According to r2SCAN, ordered Ga2.5Al0.5NAs2 (No. 8) (uniaxial strain ∥ [001]: +3%, transverse dimensions constant) has an average DOS within approximately ±0.4 eV of the Fermi level of 0.029 states/eV per atom, a strain energy of 9.272 meV per atom and a tension-positive uniaxial stress of 5.199 GPa.
At the rev-vdW-DF2 level, Nb1 Pt2 Te8 W1 (No. 25) shows an average DOS within approximately ±0.4 eV of the Fermi level of 0.484 states/eV per atom.
At the vdW-DF2 level, S8 Ta2 Ti1 V1 (No. 10) (constrained to the HfTa2VS8 lattice) shows an average DOS within approximately ±0.4 eV of the Fermi level of 0.553 states/eV per atom, a degree of spin polarisation around EF of 27.10 % and a max. atomic spin moment ms of 1.475 μ_B.
According to SCAN+rVV10, B3 Cr5 (No. 140) (-0.75% isotropic strain within the (001) plane) has an average DOS within approximately ±0.4 eV of the Fermi level of 0.729 states/eV per atom, a strain energy of 2.170 meV per atom and an average in-plane stress (tensile positive) of -4.965 GPa.
At the HISS level, Al1 Ga1 Ni2 Sn1 (No. 11) shows an average DOS within approximately ±0.4 eV of the Fermi level of 0.168 states/eV per atom.
According to PBEsol, HT-TiPtGe (Pnma) (-0.75% biaxial strain in the (001) plane) (remark: doubtful: the average over energy may be far from the value at the Fermi level itself, and can even change the other way) has an average DOS within approximately ±0.4 eV of the Fermi level of 0.451 states/eV per atom.
According to PBEsol, Al1 Fe5 Ti6 (No. 71) has an average DOS within approximately ±0.4 eV of the Fermi level of 0.855 states/eV per atom.
At the r2SCAN+D3(BJ) level, titanium disulphide (No. 205) shows an average DOS within approximately ±0.4 eV of the Fermi level of 0.518 states/eV per atom, an arithmetic mean of the Voigt and Reuss shear moduli of 45.83 GPa, an E_VRH of 121.4 GPa, a relative energy (octahedral 1T polymorph taken as zero) of 313.7 meV per atom, a ν (Hill average) of 0.324 and a speed of sound (longitudinal, polycrystalline) of 7.097 km s⁻¹.
According to PBEsol, Ni8 Zr1 (No. 139) (ferromagnetic configuration) has an average DOS within approximately ±0.4 eV of the Fermi level of 1.417 states/eV per atom, a degree of spin polarisation around EF of -25.84 % and a max. atomic spin moment ms of 0.280 μ_B.
At the r2SCAN level, Co1 Fe10 Ni1 (No. 2) shows an average DOS within approximately ±0.4 eV of the Fermi level of 0.475 states/eV per atom, a degree of spin polarisation around EF of -46.11 % and a max. atomic spin moment ms of 2.866 μ_B.
At the r2SCAN level, Cl2 Fe2 O1 Te1 (No. 59) (P = 1 GPa) shows an average DOS within approximately ±0.4 eV of the Fermi level of 0.424 states/eV per atom, a degree of spin polarisation around EF of -10.76 % and a max. atomic spin moment ms of 3.544 μ_B.
At the OFR2 level, Nb3 Si2 Sn2 Ti1 (No. 187) shows an average DOS within approximately ±0.4 eV of the Fermi level of 0.534 states/eV per atom.
According to r2SCAN, Pd3 Sn7 (No. 229) has an average DOS within approximately ±0.4 eV of the Fermi level of 0.495 states/eV per atom.
At the PBEsol level, In3AlB8 (P6/mmm) shows an average DOS within approximately ±0.4 eV of the Fermi level of 0.288 states/eV per atom.
At the vdW-DF2 level, Ag1 Br12 Sb2 (No. 2) shows an average DOS within approximately ±0.4 eV of the Fermi level of 0.940 states/eV per atom.
According to PBEsol, Hg1 Pb2 Sn3 Te6 (No. 12) has an average DOS within approximately ±0.4 eV of the Fermi level of 0.311 states/eV per atom.
At the r2SCAN level, Au1 Cu2 Pd6 Sn3 (No. 47) (-2.25% isotropic strain within the (010) plane) shows an average DOS within approximately ±0.4 eV of the Fermi level of 0.433 states/eV per atom, a strain energy of 8.046 meV per atom and an average in-plane stress (tensile positive) of -3.874 GPa.
According to PBEsol, Fe2 Pd3 (No. 63) (moments aligned ↑↑↓↓) has an average DOS within approximately ±0.4 eV of the Fermi level of 1.118 states/eV per atom, a max. atomic spin moment ms of 2.931 μ_B and an energy relative to the FM-initialized state of 105.4 meV per Fe atom.
At the r2SCAN+D3(BJ) level, Hf1 Mo1 S6 Zr1 (No. 163) (remark: doubtful: the cells may be in different spin or electronic states, so their differences needn't come from the stated change) shows an average DOS within approximately ±0.4 eV of the Fermi level of 0.327 states/eV per atom and an energy relative to the ordered P312 structure of -45.16 meV per atom.
According to rev-vdW-DF2, Pd3In7 (Im-3m) (remark: doubtful) has an average DOS within approximately ±0.4 eV of the Fermi level of 0.296 states/eV per atom.
According to BEEF-vdW, ordered Hf0.4Zr0.4Ti0.2Se2 (No. 160) has an average DOS within approximately ±0.4 eV of the Fermi level of 0.487 states/eV per atom.
At the r2SCAN-L level, Ba2Ru2O7 (Fd-3m) (on the lattice of Ca2Ru2O7) shows an average DOS within approximately ±0.4 eV of the Fermi level of 0.692 states/eV per atom.
At the PBEsol level, Ba2 F6 Fe1 (No. 139) (ferromagnetic configuration) shows an average DOS within approximately ±0.4 eV of the Fermi level of 0.369 states/eV per atom, a degree of spin polarisation around EF of -100 % and a max. atomic spin moment ms of 3.527 μ_B. When Ba2 F6 Fe1 (I4/mmm) is measured, the ordered moment is 3.46 μB (for Fe, 4.2 K).
According to LDA, Ge4 Mn1 Rh2 (No. 123) has an average DOS within approximately ±0.4 eV of the Fermi level of 0.613 states/eV per atom.
At the r2SCAN level, Al1 Nb2 W12 (No. 87) (+4.5% shear deformation between [110] and [001]) shows an average DOS within approximately ±0.4 eV of the Fermi level of 0.542 states/eV per atom, a strain energy of 11.79 meV per atom and a shearing stress of 5.259 GPa.
At the WC level, In2BPAs2 (Pm) shows an average DOS within approximately ±0.4 eV of the Fermi level of 0.089 states/eV per atom.
According to BEEF-vdW, Bi1 La2 Te1 (No. 67) (+1.5% isotropic strain within the (001) plane) has an average DOS within approximately ±0.4 eV of the Fermi level of 0.761 states/eV per atom.
According to TM, ordered Mo0.5W0.5Si2 (No. 129) (-1% isotropic strain within the (001) plane) has an average DOS within approximately ±0.4 eV of the Fermi level of 0.111 states/eV per atom, a strain energy of 4.700 meV per atom and an average in-plane stress (tensile positive) of -5.536 GPa.
According to PBEsol, Fe2 Ge1 Sb1 Zr2 (No. 122) (ferromagnetic configuration) has an average DOS within approximately ±0.4 eV of the Fermi level of 1.273 states/eV per atom, a degree of spin polarisation around EF of -50.94 % and a max. atomic spin moment ms of 1.300 μ_B.
According to BEEF-vdW, Mo3 S6 Te2 Ti1 (No. 156) has an average DOS within approximately ±0.4 eV of the Fermi level of 0.283 states/eV per atom.
At the r2SCAN level, Ga5 Hf4 Zn2 (No. 10) shows an average DOS within approximately ±0.4 eV of the Fermi level of 0.378 states/eV per atom.
At the r2SCAN+rVV10 level, silver bismuth ditelluride (No. 123) shows an average DOS within approximately ±0.4 eV of the Fermi level of 0.431 states/eV per atom and an energy relative to the R3m phase of -77.36 meV per atom.